Computed values

compound; symmetry; case; theory; result
C24H12B2N4S4; P-1; -; HSE06+D3(BJ); lowest zone-centre optic mode frequency (negative when imaginary) 36.45 cm-1
Ga6InN4Sb3; Cm; -; PET-OMat-S (machine-learned potential); lowest zone-centre optic mode frequency (negative when imaginary) -34.18 cm-1
Zr4SnS10 (zirconium tin sulfide); C2/m; -; PET-OMAD-S+D3(BJ) (machine-learned potential); lowest zone-centre optic mode frequency (negative when imaginary) 46.87 cm-1
SnPb4Se2Te3; Imm2; -; GFN1-xTB (tight binding); lowest zone-centre optic mode frequency (negative when imaginary) -70.16 cm-1
InAlSb2 (indium aluminum antimonide); R3m; +2% biaxial strain in (0001), no Poisson relaxation; PBEsol; lowest zone-centre optic mode frequency (negative when imaginary) 41.33 cm-1
SrTiB4 (strontium titanium boride); P6/mmm; -; MACE-MPA-0 (machine-learned potential); lowest zone-centre optic mode frequency (negative when imaginary) 124.6 cm-1
ZrAgSn intermetallic; P-62m; -; PBEsol; lowest zone-centre optic mode frequency (negative when imaginary) -50.00 cm-1
NiAgCu2Al6 intermetallic; P3m1; -; PET-OMat-S (machine-learned potential); lowest zone-centre optic mode frequency (negative when imaginary) 70.38 cm-1
Lu2N (lutetium nitride); P63mc; -; PET-OMat-S (machine-learned potential); lowest zone-centre optic mode frequency (negative when imaginary) 23.11 cm-1
CsPdO6Cl; P312; -; PBEsol; "lowest zone-centre optic mode frequency (negative when imaginary) 54.06 cm-1; average ε_∞ 5.159; isotropically averaged refractive index n(λ → ∞) 2.271"
La6As2P3Te; C2/m; -; PBEsol; lowest zone-centre optic mode frequency (negative when imaginary) 61.12 cm-1
HgAu2GeTe2S2; C2; -; PET-OMAD-S+D3(BJ) (machine-learned potential); lowest zone-centre optic mode frequency (negative when imaginary) -41.35 cm-1
Ti2NiLi5 intermetallic; I4/mmm; -; PBEsol; lowest zone-centre optic mode frequency (negative when imaginary) 77.66 cm-1
Hf2MoPt; P4/mmm; -; optB88-vdW; lowest zone-centre optic mode frequency (negative when imaginary) 76.13 cm-1
VGa2 intermetallic; P6222; -; PBEsol; lowest zone-centre optic mode frequency (negative when imaginary) 33.81 cm-1
CuAsSe4; I41md; -; PET-OMAD-S (machine-learned potential); lowest zone-centre optic mode frequency (negative when imaginary) -75.61 cm-1